Computed values

[r²SCAN+rVV10 with HSE06 band edges] tetragonal Y2BiO2(103) on top of orthorhombic Pb3O4(100) (remark: this method failed a lab check: a barrier's change between two metals on one substrate): n-type Schottky barrier = 0.20 eV, p-type Schottky barrier = 1.54 eV
[r²SCAN+rVV10] InSe(0001) (P-6m2) covered by trigonal NiTe2(0001): minimum atom–atom distance between film and substrate = 3.71 Å, interface dipole barrier = 0.06 eV
[r2SCAN meta-GGA] ZnO(000-1) covered by Pd: areal energy density of the interface = 1.38 J/m2
[r²SCAN+rVV10 with HSE06 band edges] 2D heterostructure WTeSe/MoSe2: barrier height for electrons going from the bottom layer to the top layer = -0.099 eV
[r²SCAN+rVV10 with HSE06 band edges] Cmc21 SrBi2Ta2O9(100) on P-4m2 AlInP2(001) [zincblende (100)]: barrier height for holes going from the film to the substrate = -2.25 eV, barrier height for electrons going from the substrate to the film = -0.70 eV
[r²SCAN+rVV10 with HSE06 band edges] Ag(001)/Ca-terminated CaTiO3(010) interface: n-type Schottky barrier = 1.26 eV
[r²SCAN+rVV10 with HSE06 band edges] P-6m2 MoP(10-10) on P63mc CdSe(11-20) (remark: this method failed a lab check: a barrier's change between two metals on one substrate): n-type Schottky barrier = 0.00 eV, p-type Schottky barrier = 1.45 eV
[r²SCAN+rVV10 with HSE06 band edges] tetragonal NbAs(001) on top of α-AlAsO4(01-12) (remark: this method failed a lab check: a barrier's change between two metals on one substrate): n-type Schottky barrier = 0.76 eV, p-type Schottky barrier = 5.47 eV
[r²SCAN with HSE06 band edges] InP(100) covered by NbSi2 (remark: this method failed a lab check: a barrier's change between two contacts on one III–V crystal; this method failed a lab check: a barrier's change between two nitrides or other such compounds on Si or Ge): n-type Schottky barrier = 0.36 eV, p-type Schottky barrier = 0.98 eV
[r²SCAN+rVV10] monolayer GeS on TiC(100) (remark: the sheet didn't stay whole): ideal work of separation (unrelaxed) = 1.316 J/m2, interfacial spacing = 2.439 Å, work function Φ of the contact = 4.684 eV, shift of the vacuum level caused by the 2D overlayer = 0.556 eV
[r²SCAN with HSE06 band edges] Ni2Si on Si(111), with segregated Sn (remark: this method failed its lab check): n-type Schottky barrier = 0.15 eV, p-type Schottky barrier = 0.97 eV
[r²SCAN+rVV10] cubic CdTe(100) covered by monoclinic MoO2(010): minimum atom–atom distance between film and substrate = 2.22 Å, interface dipole barrier = 1.25 eV